At the r²SCAN-D4 on a saddle from the learned potential OrbMol-v2 level, the gas-phase ligand-exchange reaction MoO2(C2H5)Br + Zn(C2H5)2 → MoO2(C2H5)2 + Zn(C2H5)Br (remark: not checked against measurements; DFT didn't confirm this saddle) shows a singlet TS electronic energy with respect to the isolated reactants of -25.7 kJ/mol. At the r²SCAN-D4 on a saddle from the learned potential OrbMol-v2 level, the gas-phase protolysis Pt(CH3)3Cp + HCl → Pt(CH3)3Cl + CpH (remark: not checked against measurements; DFT didn't confirm this saddle) shows a singlet TS electronic energy with respect to the isolated reactants of 20.1 kJ/mol. According to r²SCAN-D4 on a saddle from the learned potential OrbMol-v2, the gas-phase protolysis WH2Cp2 + HBr → WH2CpBr + CpH (remark: not checked against measurements; DFT didn't confirm this saddle) has a singlet TS electronic energy with respect to the isolated reactants of 110.3 kJ/mol. According to PBE0-D3(BJ) on a saddle from the learned potential OrbMol-v2, the gas-phase ligand-exchange reaction Ta(CH3)2Br3 + Al(CH3)3 → Ta(CH3)3Br2 + Al(CH3)2Br (remark: not checked against measurements; DFT didn't confirm this saddle) has a zero-point-exclusive TS energy relative to the reactants at infinite separation (S = 0 path, elementary step 2 of 2) of -47.1 kJ/mol. At the PW6B95-D3(BJ) on a saddle from the learned potential OrbMol-v2 level, the protolytic elimination of HCl from SiHCl3 + CH3C(O)OH to form SiHCl2OC(CH3)(O) in the gas phase (remark: not checked against measurements; DFT didn't confirm this saddle) shows a singlet TS electronic energy with respect to the isolated reactants of 41.4 kJ/mol. At the PBE0-D3(BJ) on a saddle from the learned potential OrbMol-v2 level, the gas-phase ligand exchange Nb((CH3)3CN)(N(CH3)2)3 + SiH(CH3)3 → NbH((CH3)3CN)(N(CH3)2)2 + Si(CH3)3(N(CH3)2) (remark: not checked against measurements; DFT didn't confirm this saddle) shows a singlet TS electronic energy with respect to the isolated reactants of 31.3 kJ/mol.